Calculated properties

1. low-density a-InGaZnO4 model with ρ = 5.53 g·cm⁻³, O atom (bonded to 2 Ga and 1 Zn; to 1 In, 2 Ga and 1 Zn without the defect; 3.38 Å from the defect) at interstitial H (charge -1; as H on metal; nearest metals In at 2.0 Å, In at 2.0 Å, Zn at 2.4 Å, Zn at 2.9 Å and In at 3.1 Å): DFT (r2SCAN) (remark: such values missed their lab check; a learned potential made the glass; usually not the lowest form at this charge) C_Q(¹⁷O) 4.10 MHz, ηQ 0.46
2. H/Si(111) surface, H-covered everywhere but the reaction site, reaction SiH2Cl2(g) → SiH2Cl* + Cl* (dissociative adsorption) at two neighbouring top atoms (bare Si and bare Si), 1.15 nm² cell: HSE06-D3(BJ)//r2SCAN+rVV10 (remark: r2SCAN+rVV10 missed its lab check on barriers) activation barrier from the adsorbed state 0.07 eV, transition state energy with respect to the isolated reactants -0.41 eV, activation energy of the reverse reaction 2.33 eV, maximum uphill energy along the reaction pathway, from any state to any later one 0.07 eV
3. SiH3N(C(CH3)(NCH(CH3)2))(CH(CH3)2) adsorbed on Si-terminated CoSi2(111): optB88-vdW//rev-vdW-DF2 (remark: the same calculation in rev-vdW-DF2 missed its lab check on binding energies) Gibbs free energy change on adsorption (harmonic) at 200 °C and 10 Pa 0.41 eV, Gibbs free energy change on adsorption (harmonic) at 300 °C and 10 Pa 0.72 eV, Gibbs free energy change on adsorption (harmonic) at 400 °C and 10 Pa 1.02 eV
4. SiO2 (amorphous, surface OH: 4.1 nm⁻²), band of the O-C stretch of CH3 bonded to O (mixed with the bend of OH bonded to Si; skeletal bend at Si bonded to C and three O; 2 modes per cell) at the reacting site after the step O-H* + Si(nPr)(OMe)3 → O-Si(nPr)(OMe)2* + MeOH, 1.5 nm² cell: r2SCAN+rVV10 (remark: such values missed their lab check in r2SCAN+rVV10; one small patch, and a learned potential made the glass; the product may have lower forms) position of the band's lowest-lying mode in the harmonic approximation 1079 cm⁻¹, maximum harmonic wavenumber among the band's modes 1105 cm⁻¹, harmonic infrared absorption frequency for surface-normal polarisation 1100 cm⁻¹, harmonic wavenumber for an electric field parallel to the surface 1093 cm⁻¹
5. OSG network (SiCOH) of composition Si22C22O33H66 with as many CH3 groups as silicon atoms, reaction Si-CH3 + H2O → Si-OH + CH4 of one molecule with one Si-CH3 bond, at one 1.83 Å bond picked for a low product, with the attacked Si bonded to 3 O and 1 C, and the leaving C to 3 H and 1 Si at angles of 108°, 111° and 113° to the bond: transition-state theory on r2SCAN+rVV10 (remark: not checked against measurements; the glass is a bond-switching model; no tunnelling or back reaction) lg A at 900 °C (prefactor A in s⁻¹, incl. ZPVE contribution) 13.2
6. amorphous HfO2 with 6.7 OH per 100 Å² of surface, reaction EtI → I* + C2H5* (EtI = iodoethane), 1.19 nm² cell: HSE06-D3(BJ)//r2SCAN+rVV10 (remark: not checked against measurements; one patch of a glass that a learned potential made) reaction energy to the adsorbed products, relative to the separated reactants -1.61 eV
7. clean Mo(110) surface, surface Mo atom (bonded to 10 Mo, and to O of the adsorbate; 0.2 Å above the adsorbate-free surface's top heavy atom) beside intact adsorbed benzaldehyde, coverage 0.89 per nm²: RPBE ΔSCF on r2SCAN+rVV10 geometries (remark: its lab check passed, but had no case like this) Mo 3d5/2 core-level binding energy relative to EF (calibrated against one experimental peak) 228.13 eV, ΔEB(Mo 3d5/2) relative to the substrate line 0.23 eV
8. surface reaction CCHCH2CCCHCHC_ads → CCHCH2CC_ads + CHCHC_ads over Ru(0001): harmonic transition-state theory on r2SCAN+rVV10//rev-vdW-DF2 (remark: the same calculation in rev-vdW-DF2 missed its lab check on barriers) 200 °C forward rate constant, log10(k/s⁻¹) 1.7, 300 °C forward rate constant, log10(k/s⁻¹) 3.7, 400 °C forward rate constant, log10(k/s⁻¹) 5.2, log10 of the reverse rate constant in s⁻¹ at 300 °C, per site at unit coverages 3.0
9. reaction Cu(acac)* + O* → Cu* + CH3C(O)2CHC(CH3)O* on Cu(111), acac: acetylacetonate: harmonic transition-state theory on optB88-vdW//rev-vdW-DF2 (remark: the same calculation in rev-vdW-DF2 missed its lab check on barriers; the saddle is only one stage's, and another may be higher; DFT didn't follow the whole path) log10 of the site-normalized forward rate constant in s⁻¹ at unit coverages, 200 °C -1.3, log10 of the site-normalized forward rate constant in s⁻¹ at unit coverages, 300 °C 0.8, log10 of the site-normalized forward rate constant in s⁻¹ at unit coverages, 400 °C 2.3, log10 of the reverse rate constant in s⁻¹ at 300 °C, per site at unit coverages 10.0
10. wurtzite-structure Al0.67Sc0.33N with 12.5% of its cation sites occupied by La, stress-free, one quasi-random Al26Sc16La6N48 cell: hybrid DFT (HSE06) (remark: this method missed its lab check) calculated VBM–CBM gap (counting any defect levels) 3.66 eV
11. Co at the Σ = 9 (114)[1-10] symmetric tilt grain boundary in bcc W, substituting for W, 4.69 solute atoms per nm²: DFT-PBEsol (remark: the functionals differ on the solute's moment) magnetic moment of the Co solute 0.00 μ_B
12. gas-phase reaction Hf(CH3)2Cp2 → Hf(CH3)Cp2 + CH3: a collision-limit estimate on PBE0-D3(BJ) with Lindemann falloff (remark: not checked against measurements) log k upper limit (base 10, k in s⁻¹) at 300 °C and 100 Pa N2 -6.1